First-principles data

Formula & Space group & Method & Result \\
\hline
BaSr2CaSb2O & I4mm & r²SCAN+rVV10 & modulus of rigidity (G) 25.2 GPa; Young's modulus of elasticity 62.3 GPa; Poisson coefficient 0.24; crystallographic density Dx 4.72 g/cm3; bulk modulus 38.3 GPa; A^U 0.41 \\
RaC2O4·H2O & C2/m & r²SCAN & H 1s electron count per atom (filled states) 0.4; H 1s-band center vs. VBM (occupied states) -7.38 eV; C 2p electron count per atom (filled states) 1.9; C 2p-band center vs. VBM (occupied states) -6.16 eV; O 2p electron count per atom (filled states) 4.8; O 2p-band center vs. VBM (occupied states) -3.22 eV \\